C12H14Cl2N2OSZn (P-1)
functional: r²SCAN+rVV10 shifted to the HSE06 gap
onset of direct absorption at 1 per μm: 3.91 eV
calculated onset above band gap: 0.05 eV
onset of direct absorption at 10 per μm: 4.12 eV
direct absorption at 589 nm: 0.00 per μm
efficiency of an ideal solar cell 0.5 μm thick by direct absorption: 0.1 %

FrSH (I4/m, No. 87)
functional: r²SCAN+rVV10 shifted to the HSE06 gap
onset of direct absorption at 1 per μm: 4.43 eV
calculated onset above band gap: 0.11 eV
onset of direct absorption at 10 per μm: 4.91 eV
direct absorption at 589 nm: 0.00 per μm
efficiency of an ideal solar cell 0.5 μm thick by direct absorption: 0.0 %

Ga2Rb2Sb2O7 (P-3m1, No. 164)
functional: r²SCAN shifted to the HSE06 gap
onset of direct absorption at 1 per μm: 4.75 eV
calculated onset above band gap: 0.19 eV
onset of direct absorption at 10 per μm: 4.85 eV
direct absorption at 589 nm: 0.00 per μm
efficiency of an ideal solar cell 0.5 μm thick by direct absorption: 0.0 %

C13H20Br2O5 (P1, No. 1)
functional: r²SCAN+rVV10 shifted to the HSE06 gap
onset of direct absorption at 1 per μm: 5.81 eV
calculated onset above band gap: 0.08 eV
onset of direct absorption at 10 per μm: 6.26 eV
direct absorption at 589 nm: 0.00 per μm
efficiency of an ideal solar cell 0.5 μm thick by direct absorption: 0.0 %

CeBa2PoO6 (R-3, No. 148)
functional: r²SCAN shifted to the HSE06 gap
onset of direct absorption at 1 per μm: 3.28 eV
calculated onset above band gap: 0.48 eV
onset of direct absorption at 10 per μm: 3.55 eV
direct absorption at 589 nm: 0.00 per μm
efficiency of an ideal solar cell 0.5 μm thick by direct absorption: 2.4 %

CaHgSiO4·H2O (Cc, No. 9)
functional: r²SCAN shifted to the HSE06 gap
onset of direct absorption at 1 per μm: 4.23 eV
calculated onset above band gap: 0.44 eV
onset of direct absorption at 10 per μm: 5.04 eV
direct absorption at 589 nm: 0.00 per μm
efficiency of an ideal solar cell 0.5 μm thick by direct absorption: 0.0 %

Rb2PbSe2O8 (R-3m, No. 166)
functional: r²SCAN shifted to the HSE06 gap + SOC
onset of direct absorption at 1 per μm: 5.26 eV
calculated onset above band gap: 0.36 eV
onset of direct absorption at 10 per μm: 5.27 eV
direct absorption at 589 nm: 0.00 per μm
efficiency of an ideal solar cell 0.5 μm thick by direct absorption: 0.0 %

C10H6B2N4F4 (C2/m, No. 12)
functional: r²SCAN+rVV10 shifted to the HSE06 gap
onset of direct absorption at 1 per μm: 4.97 eV
calculated onset above band gap: 0.13 eV
onset of direct absorption at 10 per μm: 5.05 eV
direct absorption at 589 nm: 0.00 per μm
efficiency of an ideal solar cell 0.5 μm thick by direct absorption: 0.0 %

CdSr2Cl6 (P21/c, No. 14)
functional: r²SCAN+rVV10 shifted to the HSE06 gap
onset of direct absorption at 1 per μm: 5.98 eV
calculated onset above band gap: 0.24 eV
onset of direct absorption at 10 per μm: 6.41 eV
direct absorption at 589 nm: 0.00 per μm
efficiency of an ideal solar cell 0.5 μm thick by direct absorption: 0.0 %

Fr4AuBr3 (Cmmm)
functional: r²SCAN+rVV10 shifted to the HSE06 gap
onset of direct absorption at 1 per μm: 3.86 eV
calculated onset above band gap: 0.22 eV
onset of direct absorption at 10 per μm: 3.99 eV
direct absorption at 589 nm: 0.00 per μm
efficiency of an ideal solar cell 0.5 μm thick by direct absorption: 0.1 %

Al4GaAgS8 (P-42m, No. 111)
functional: r²SCAN shifted to the HSE06 gap
onset of direct absorption at 1 per μm: 3.37 eV
calculated onset above band gap: 0.37 eV
onset of direct absorption at 10 per μm: 4.71 eV
direct absorption at 589 nm: 0.00 per μm
efficiency of an ideal solar cell 0.5 μm thick by direct absorption: 1.5 %

CuNi2Se2O6Cl2 (C2/m, No. 12)
functional: r²SCAN+U+rVV10 shifted to the HSE06 gap
onset of direct absorption at 1 per μm: 3.97 eV
calculated onset above band gap: 0.44 eV
onset of direct absorption at 10 per μm: 4.20 eV
direct absorption at 589 nm: 0.00 per μm
efficiency of an ideal solar cell 0.5 μm thick by direct absorption: 0.1 %

SrCaB5O9Cl·H2O (P1, No. 1)
functional: r²SCAN shifted to the HSE06 gap
onset of direct absorption at 1 per μm: 7.72 eV
calculated onset above band gap: 0.58 eV
onset of direct absorption at 10 per μm: 8.37 eV
direct absorption at 589 nm: 0.00 per μm
efficiency of an ideal solar cell 0.5 μm thick by direct absorption: 0.0 %

TiUBaO6 (P21/c, No. 14)
functional: r²SCAN shifted to the HSE06 gap + SOC
onset of direct absorption at 1 per μm: 3.60 eV
calculated onset above band gap: 0.05 eV
onset of direct absorption at 10 per μm: 4.06 eV
direct absorption at 589 nm: 0.00 per μm
efficiency of an ideal solar cell 0.5 μm thick by direct absorption: 0.8 %

C4H6CdClN3O3S (P-1, No. 2)
functional: r²SCAN+rVV10 shifted to the HSE06 gap
onset of direct absorption at 1 per μm: 6.51 eV
calculated onset above band gap: 0.23 eV
onset of direct absorption at 10 per μm: 6.86 eV
direct absorption at 589 nm: 0.00 per μm
efficiency of an ideal solar cell 0.5 μm thick by direct absorption: 0.0 %

WSm6O12 (R-3, No. 148)
functional: r²SCAN shifted to the HSE06 gap
remark: 4f levels left out
onset of direct absorption at 1 per μm: 4.46 eV
calculated onset above band gap: 0.06 eV
onset of direct absorption at 10 per μm: 4.98 eV
direct absorption at 589 nm: 0.00 per μm
efficiency of an ideal solar cell 0.5 μm thick by direct absorption: 0.0 %

CsPd2Cl5 (Pnma)
functional: r²SCAN+rVV10 shifted to the HSE06 gap
onset of direct absorption at 1 per μm: 3.01 eV
calculated onset above band gap: 0.13 eV
onset of direct absorption at 10 per μm: 3.19 eV
direct absorption at 589 nm: 0.00 per μm
efficiency of an ideal solar cell 0.5 μm thick by direct absorption: 4.7 %

phenanthrene (C14H10)
functional: r²SCAN+rVV10 shifted to the HSE06 gap
onset of direct absorption at 1 per μm: 3.68 eV
calculated onset above band gap: 0.12 eV
onset of direct absorption at 10 per μm: 3.77 eV
direct absorption at 589 nm: 0.00 per μm
efficiency of an ideal solar cell 0.5 μm thick by direct absorption: 0.6 %

C14H19ClO (P21/m, No. 11)
functional: r²SCAN+rVV10 shifted to the HSE06 gap
onset of direct absorption at 1 per μm: 4.41 eV
calculated onset above band gap: 0.26 eV
onset of direct absorption at 10 per μm: 4.46 eV
direct absorption at 589 nm: 0.00 per μm
efficiency of an ideal solar cell 0.5 μm thick by direct absorption: 0.0 %

Pb8O3(B2O5)(BO3)2 (Aea2)
functional: r²SCAN shifted to the HSE06 gap
onset of direct absorption at 1 per μm: 3.90 eV
calculated onset above band gap: 0.28 eV
onset of direct absorption at 10 per μm: 4.29 eV
direct absorption at 589 nm: 0.00 per μm
efficiency of an ideal solar cell 0.5 μm thick by direct absorption: 0.3 %

C2H6N8O5 (P-1, No. 2)
functional: r²SCAN+rVV10 shifted to the HSE06 gap
onset of direct absorption at 1 per μm: 4.99 eV
calculated onset above band gap: 0.08 eV
onset of direct absorption at 10 per μm: 5.08 eV
direct absorption at 589 nm: 0.00 per μm
efficiency of an ideal solar cell 0.5 μm thick by direct absorption: 0.0 %

PmLaRb2Se4 (P2/m, No. 10)
functional: r²SCAN+rVV10 shifted to the HSE06 gap
remark: 4f levels left out
onset of direct absorption at 1 per μm: 3.20 eV
calculated onset above band gap: 0.40 eV
onset of direct absorption at 10 per μm: 3.37 eV
direct absorption at 589 nm: 0.00 per μm
efficiency of an ideal solar cell 0.5 μm thick by direct absorption: 2.7 %

Cs3Ag2Br2Cl3 (I4/mmm)
functional: r²SCAN+rVV10 shifted to the HSE06 gap
onset of direct absorption at 1 per μm: 4.13 eV
calculated onset above band gap: 1.02 eV
onset of direct absorption at 10 per μm: 5.22 eV
direct absorption at 589 nm: 0.00 per μm
efficiency of an ideal solar cell 0.5 μm thick by direct absorption: 0.0 %

AlGaLi2Se4 (I-4, No. 82)
functional: r²SCAN shifted to the HSE06 gap
onset of direct absorption at 1 per μm: 3.69 eV
calculated onset above band gap: 0.09 eV
onset of direct absorption at 10 per μm: 4.08 eV
direct absorption at 589 nm: 0.00 per μm
efficiency of an ideal solar cell 0.5 μm thick by direct absorption: 0.6 %